Arsenic at the sulfur position (As_S) (4-fold site) in covellite CuS in P63/mmc, no. 194 (16.7% As-doped) was studied in TPSS, where its density of states within about 0.4 eV of the Fermi level equals 0.333 states/eV per atom. SrCuP in P63/mmc, no. 194 was studied in TPSS, where its density of states within about 0.4 eV of the Fermi level equals 0.153 states/eV per atom. Nb2Mo2SSe7 in P3m1 was studied in GFN1-xTB (tight binding), where its density of states within about 0.4 eV of the Fermi level equals 0.520 states/eV per atom. Within r2SCAN meta-GGA, arsenic at the silicon position (As_Si) (next to 1 C) in CSi2 in C2/m, no. 12 (12.5% As-doped) is found to have a density of states within about 0.4 eV of the Fermi level of 0.202 states/eV per atom. Within DFT (PBE), a neutral Ni-on-Cu antisite in Ni2Cu in P-3m1 (27-atom cell) is found to have a density of states within about 0.4 eV of the Fermi level of 1.261 states/eV per atom, a spin polarisation near the Fermi level of -59.28 %, a net spin moment of the cell of 10.17 μB and a largest spin moment on one atom of 0.600 μB. A neutral Mo-on-W antisite in WMo3 in P4/mmm (32-atom cell) was studied in DFT (PBEsol), where its density of states within about 0.4 eV of the Fermi level equals 0.604 states/eV per atom. B20 RhGe was studied in r2SCAN meta-GGA (remark: doubtful), where its density of states within about 0.4 eV of the Fermi level equals 0.272 states/eV per atom. Within DFT (PBEsol), FeCoNi4B6 in Cm, no. 8 is found to have a density of states within about 0.4 eV of the Fermi level of 0.409 states/eV per atom, a spin polarisation near the Fermi level of -5.71 % and a largest spin moment on one atom of 0.672 μB.